DFT results

Task: estimate the r2SCAN + T-matrix and Boltzmann transport result for As on B's site in zinc-blende BP in F-43m (neutral, 1e20 defects/cm³) (remark: this method missed its lab check; rough, as its electronic state depends on the k-points).
Answer: LTC at room temperature with the defect modelled solely by its mass difference ΔM 168 W/m·K and κL (300 K, defect IFC perturbation only) 172 W/m·K

Q: What does r2SCAN with a full core hole give for an O atom (of a hydroxyl; neighbours Ga at 1.84 Å (which has 4 O), Zn at 2.00 Å (4 O); H at 0.982 Å; 0.98 Å from the defect) at interstitial H (charge +1; as a hydroxyl; nearest metals Ga at 2.3 Å, Zn at 2.6 Å, Zn at 2.8 Å, Ga at 3.3 Å and In at 3.5 Å) in low-density a-InGaZnO4 model with ρ = 5.24 g·cm⁻³ (remark: such values missed their lab check; a learned potential made the glass)?
A: The ΔE_onset (O K-edge XAS, relative to the same atom without the defect) is 1.84 eV and the O K-edge XAS centroid shift vs. the same atom in the defect-free structure is 0.91 eV.

Task: estimate the r²SCAN result for InAs (space group F-43m) doped with Sc to 1.1×10²¹ cm⁻³ (6.25% substitution of In) (periodically arranged neutral impurities, cell dimensions from r2SCAN+rVV10 for the undoped crystal, no spin-orbit interaction) (remark: the same calculation in HSE06 missed its lab check).
Answer: computed Δ(EC − EV) on doping for the host-like band edges 0.365 eV

Q: What does HSE06 give for a Cu_Al center in rhombohedral perovskite AlLaO3 (charge-state-specific ground-state geometry) (remark: rough, as the host's stress is far from linear; the supercell may bias an open shell's anisotropy; not checked against measurements)?
A: The CTL (-1/-2) referenced to the valence band edge, cell volume changed hydrostatically by -1.5% is 4.413 eV, the CTL (-1/-2) referenced to the valence band edge, cell volume changed hydrostatically by +1.5% is 4.175 eV, the Fermi level above EV at which the stable charge state changes between -1 and -2, with +2% biaxial strain in the (001) plane is 3.912 eV, the (-1/-2) charge transition level above the VBM at -1% strain under uniaxial stress along [100], most favorable defect orientation is 4.271 eV and the (-1/-2) charge transition level above the VBM at +1% strain under uniaxial stress along [100], most favorable defect orientation is 4.254 eV.

Q: What does LAK + Boltzmann transport with a constant mean free path give for AlNb4C3 MAX phase (relaxed using the r2SCAN functional) (remark: the same calculation in r2SCAN missed its lab check; so anisotropic that a polycrystal's value can lie far from the mean)?
A: The weak-field ordinary Hall coefficient at 295 K with the magnetic field along the a axis is -12.0 ×10⁻¹⁰ m³/C, the ordinary weak-field Hall coefficient at 295 K with the field along the c axis (negative for electron-like carriers) is -3.18 ×10⁻¹⁰ m³/C and the direction-averaged ordinary low-field Hall coefficient RH at 295 K (negative for electrons) is -9.07 ×10⁻¹⁰ m³/C.

Q: What does r2SCAN+rVV10//rev-vdW-DF2 give for the surface reaction cyclo[CH(SiI)CHCHCHCH]* → (C5H5)* + SiI* over the Ni/Si-terminated (111) plane of NiSi (remark: not checked against measurements)?
A: The reaction energy relative to isolated adsorbed species, without coadsorbate interactions is -1.05 eV.

Q: What does transition-state theory on rev-vdW-DF2//r2SCAN+rVV10 (no better than guessing on published processes) give for the initial uptake of bis(acetylacetonato)dicarbonylruthenium with no inhibitor on bare W(110) vs. a-SiO2 (4.1 OH/nm²) (gas-phase precursor at a pressure of 10 Pa) (remark: this method missed its lab check on sticking probabilities; first steps on ideal surfaces, not a film's selectivity; one patch of a glass that a learned potential made; the slab has a lower form; this approach missed its lab check on selectivity; uptake on SiO2 is rough; uptake on W(110) may be too high)?
A: The decadic logarithm of the uptake rate ratio r(W(110))/r(SiO2) at 250 °C is 11.5 and the decadic logarithm of the uptake rate ratio r(W(110))/r(SiO2) at 350 °C is 10.0.

Task: estimate the HSE06 + transition-state theory with a kT/h prefactor result for near-interface oxygen vacancy in a-HfO2/a-InGa3Zn2O8 (5.8 Å into the amorphous HfO2 from interface 1, total charge +2, reaction: H in the O vacancy + H on a nearby anion → the vacancy + H2) (remark: one path at one site in one model; not checked against measurements).
Answer: log10 of the ZPE-corrected forward rate constant in s⁻¹ at 125 °C 5.3, log10 of the ZPE-corrected forward rate constant in s⁻¹ at 400 °C 8.6, log10(k_reverse [s⁻¹]) at 125 °C, incl. ZPE 9.2 and log10(k_reverse [s⁻¹]) at 400 °C, incl. ZPE 10.9

Q: What does ωB97X-D3(BJ) give for gaseous SiBr (name: bromosilylidyne radical)?
A: The ZPVE is 0.027 eV and the vibrational frequency (harmonic) is 436 cm⁻¹.

Task: estimate the RPBE on r2SCAN geometries result for a Cu_Ti center in TiB2 in P6/mmm (remark: not checked against measurements; may not be converged with the cell's size).
Answer: solution energy of Cu relative to bulk Cu and bulk Ti 4.86 eV

Q: What does optB88-vdW//rev-vdW-DF2 give for CH3C adlayer on the Si-terminated WSi2(112) surface (tetragonal phase) (supercell area of 1.24 nm²) (remark: not checked against measurements; the surface itself rearranges; a forced packing, past saturation)?
A: The average formation energy per adsorbed species at 9.6 per square nanometre, relative to CH4 and H2 in the gas phase is 2.27 eV.

Q: What does PBE0-D3(BJ)/SMD//B3LYP-D4 give for the aqueous cleavage of the Si-O bond of Si(CH2Cl)(OH)2-OSiH3 (a cluster model of a low-k film or a silane's monolayer) by H3PO4 (microsolvated by 3 extra waters, 1 mol/L etchant, associative route) (remark: this method missed its lab check)?
A: The Δ‡G at 25 °C (greatest increase from the reactants or any preceding local minimum) is 71.8 kJ/mol and the log10(k_Eyring/s⁻¹) per bond at 25 °C with 1 mol/L etchant is 0.2.

Task: estimate the ωB97M-V//ωB97X-D3(BJ) result for gaseous ZrCl2I⁻ (anion of: dichloroiodozirconium) (remark: a ground state's spin is unsure).
Answer: ground-state 2S + 1 value 3

Task: estimate the HSE06 on r2SCAN+rVV10 geometries result for wurtzite Al0.75Sc0.25N with Y on 4.17% of the cation sites (stress-free, one quasi-random Al34Sc12Y2N48 cell, uniform polarization reversal through the layered hexagonal structure) (remark: not checked against measurements).
Answer: ΔEsw (switching barrier) 126.9 meV per formula unit

Q: What does rev-vdW-DF2//r2SCAN+rVV10 give for the reaction OH* + aniline → NHPh* + H2O on hydroxyl-covered hexagonal La2O3(0001) (OH coverage 10.0 nm⁻²) (surface cell area 1.20 nm²) (remark: r2SCAN+rVV10 missed its lab check on barriers; the slab has a lower form; the surface has many forms, and lower ones may exist)?
A: The ETS relative to the separated reactants is -0.57 eV.

Task: estimate the harmonic transition-state theory on RPBE//rev-vdW-DF2 result for the reaction AlH2(CH3CH(CH3)O)* → AlH(CH3CH(CH3)O)* + H* on Al-terminated γ-TiAl(110) (remark: the saddle has no imaginary mode on a rigid slab).
Answer: log10(k1/s⁻¹), forward step, T = 200 °C 11.4, log10(k1/s⁻¹), forward step, T = 300 °C 11.7, log10(k1/s⁻¹), forward step, T = 400 °C 11.8, lg(k_rev/s⁻¹) at 300 °C, site-normalised, unit coverages 8.5 and log10 γ at 300 °C, γ = reaction probability per gas-surface collision 0.0

Task: estimate the r²SCAN result for the (110) surface of ZnS in F-43m (19.1 Å slab, relaxed in the 1×1 cell, cut between atomic planes 1.91 Å apart, with Zn and S outermost on both sides, for the Zn atom 1.94 Å below the outermost atom).
Answer: outward displacement from the ideal bulk position 0.08 Å, lateral displacement relative to the bulk-terminated position 0.01 Å, Bader charge 0.93 e and nearest Zn–S separation 2.316 Å

Task: estimate the ωB97M-V//PBE0-D3(BJ) result for the gas-phase reaction InH2(OEt) → InH(OEt) + H (remark: not checked against measurements).
Answer: bond dissociation enthalpy, ΔH_298 295.5 kJ/mol, reaction Gibbs energy, ΔrG, at T = 298 K and p = 1 bar 261 kJ/mol, reaction Gibbs energy, ΔrG, at T = 500 K and p = 1 bar 238 kJ/mol and reaction Gibbs energy, ΔrG, at T = 700 K and p = 1 bar 214 kJ/mol

Q: What does r²SCAN give for a Ga atom (bonded to 5 O; 3.96 Å from the defect) at an O vacancy (charge +2; the missing O was bonded to 4 In; nearest metals In at 2.3 Å, In at 2.3 Å, In at 2.6 Å, In at 2.6 Å and In at 3.3 Å) in amorphous In-Ga-Zn oxide (In:Ga:Zn = 4:2:3) (remark: such values missed their lab check; a learned potential made the glass)?
A: The ⁷¹Ga C_Q is 13.5 MHz and the electric field gradient asymmetry parameter is 0.73.

Task: estimate the r2SCAN+rVV10 result for SrTiO3 (perovskite, 4 f.u. cell, 1 Zr in place of Ti) (zero-stress equilibrium geometry, P1 symmetry) (remark: not checked against measurements; its symmetry isn't settled).
Answer: largest deviation of O from its ideal lattice site 0.40 Å

Task: estimate the transition-state theory on rev-vdW-DF2//r2SCAN+rVV10 result for the reaction [C5H7O2]* + Ru(EtCp)(dmpd) → dmpd* + [C5H7O2]Ru(EtCp)* (Ru(EtCp)(dmpd) = (2,4-dimethylpentadienyl)(ethylcyclopentadienyl)ruthenium) at a full inhibitor layer of acetylacetone (enol) (bound by Hacac → C5H7O2* + ½ H2; 3.4 per nm²) on bare TiN(100) (1.78 nm² cell, gas at 10 Pa) (remark: not checked against measurements; from a constrained structure, not a true saddle; its electronic state is in doubt; the final products' energy is unknown; with estimated vibrations).
Answer: log10(net TOF / s⁻¹) at 150 °C, without competing reactions -76.3, log10(net TOF / s⁻¹) at 250 °C, without competing reactions -62.0 and log10(net TOF / s⁻¹) at 350 °C, without competing reactions -52.3

Task: estimate the RPBE//rev-vdW-DF2 result for the surface reaction H2(ad) → 2 H(ad) on Rh(111) with coadsorbed cyclopentadienyl at 1.3 nm⁻² (supercell area of 1.57 nm²).
Answer: activation barrier for the back reaction starting from separately adsorbed products 0.61 eV and apparent activation energy relative to the gas-phase reactant -0.13 eV

Q: What does r2SCAN+rVV10//rev-vdW-DF2 give for the reaction Ir(EtCp)(cod)(g) + 81/2 H2O2(g) → Ir(s) + 15 CO2(g) + 51 H2O(g) (cod: 1,5-cyclooctadiene) (remark: this method missed its lab check, putting depositions too far uphill)?
A: The electronic contribution to the reaction energy is -129.43 eV, the reaction free energy ΔG(T = 200 °C, pi = 1 bar for each gas) is -146.43 eV, the reaction free energy ΔG(T = 300 °C, pi = 1 bar for each gas) is -149.78 eV and the reaction free energy ΔG(T = 400 °C, pi = 1 bar for each gas) is -153.05 eV.

Task: estimate the GGA-PBEsol result for polar orthorhombic (Pca21) ZrO2 with Sr on 3.12% of the cation sites and compensating vacancies on 1.56% of the O sites ((001) film at -3% biaxial strain, one quasi-random Zr31SrO63 cell, lowest unconstrained path found for polarization reversal in 32 formula units) (remark: not checked against measurements; the path passes a structure below both polar states).
Answer: ΔEsw (switching barrier) 20.5 meV per formula unit

Task: estimate the r2SCAN-D4//ωB97X-D3(BJ) result for the gas-phase dissociative ionization e⁻ + ZnHEt → ZnH⁺ + C2H5 + 2 e⁻ (remark: not checked against measurements).
Answer: thermodynamic threshold energy at 0 K 10.72 eV

Q: What does PBEsol on r2SCAN+rVV10 geometries give for a Pca2_1 ZrO2 (111) slab in vacuum (5 cation layers) (polar axis ∥ c, 1×2 cell (92 Å²), F⁻ added on the (+) face and O→F substitution on the (−) face, 3 each per cell) (remark: not checked against measurements; includes the effect of the field from its faces' net charge)?
A: The surface excess energy per unit area, averaged over the top and bottom surfaces and referenced to the crystal and free HF and H2O at 0 K is 0.591 J m-2, the E_form referenced to monoclinic P21/c bulk and free molecular HF and H2O at 0 K is 221.1 meV per cation and the formation energy per surface charge pair from the bare film and HF, with H2O as byproduct (negative values are favorable) is -2.665 eV.

Task: estimate the transition-state theory on r2SCAN+rVV10 result for tetrakis(dimethylamido)hafnium adsorbed on a full inhibitor layer of diethyl sulfide (bound by Et2S → C4H9S* + ½ H2; 2.7 per nm²), less one molecule per cell, on clean (111) facet of Cu (surface cell area 1.48 nm²) (remark: not checked against measurements; with estimated vibrations).
Answer: Arrhenius desorption activation energy of the intact molecule at 250 °C 0.92 eV, log10 of the pre-exponential factor for molecular desorption in s⁻¹ at 250 °C 19.1, log10 of the rate constant for non-dissociative desorption in s⁻¹ at 150 °C 8.1, log10 of the rate constant for non-dissociative desorption in s⁻¹ at 250 °C 10.2 and log10 of the rate constant for non-dissociative desorption in s⁻¹ at 350 °C 11.6

Task: estimate the r²SCAN result for non-polar orthorhombic (Pbcn) HfO2 with Sc on 12.5% of the cation sites and Ta on 12.5% of the cation sites (stress-free, one quasi-random Hf24Sc4Ta4O64 cell) (remark: not checked against measurements).
Answer: total energy relative to the ferroelectric orthorhombic phase (Pca21) -8.0 meV per formula unit

Q: What does transition-state theory on optB88-vdW//r2SCAN+rVV10 give for bis(ethylcyclopentadienyl)ruthenium adsorbed on a full inhibitor layer of pivalic acid (bound by tBuCOOH → C5H9O2* + ½ H2; 3.8 per nm²) on clean (0001) facet of Ru (10 Pa gas pressure, 1.57 nm² cell) (remark: not checked against measurements; with estimated vibrations)?
A: The log10(equilibrium coverage) of the molecularly adsorbed species at 250 °C, as a fraction of sites and with reactions neglected is -7.0.

Q: What does ωB97X-D3(BJ) give for the reactant complex of the gas-phase reaction Si(CH3)3(NHSi(CH3)3) + Si(OH)2(OSiH3)2 → Si(CH3)3(OSi(OH)(OSiH3)2) + Si(CH3)3(NH2) (singlet; second reactant: a molecular model of a geminal silanol; surface modeled: silica)?
A: The distance between the H and N atoms that become bonded in the reaction is 1.83 Å and the H-N Mayer bond order (bond formed by the reaction) is 0.11.

Q: What does r2SCAN ΔSCF on r2SCAN+rVV10 geometries give for a C atom (in C11H24HfN3; bonded to 3 H and N; one of 6 alike) of reacted HfCp(NMe2)3 (turned into C11H24HfN3 (with H from the slab, on O)) on hydroxylated anatase TiO2(001) surface (4.7 terminal OH/nm²) (adsorbate coverage of 0.78 per nm²) (remark: its lab check passed, but had no case like this; the real surface's full reconstruction is left out; other products may be lower)?
A: The C 1s binding energy (referenced to the vacuum level of the adsorbate-free surface, calibrated to one measured line) is 290.58 eV.

Q: What does HSE06 on r2SCAN+rVV10 geometries give for P42/nmc-phase Hf0.5Zr0.5O2 whose cation sites are 3.12% Ca and whose O sites are 1.56% vacant, the vacancies compensating the dopant (Zr16Hf15CaO63 SQS supercell, one configuration, matched to the polar phase's (001) plane at -2% biaxial strain, own lowest-energy orientation) (remark: not checked against measurements)?
A: The computed electronic band gap (counting any defect levels) is 5.6 eV.